Computed values

With PBEsol+D3(BJ), we obtain for GaAlB2N4 [Amm2, No. 38] a calculated Eg^dir of 3.100 eV.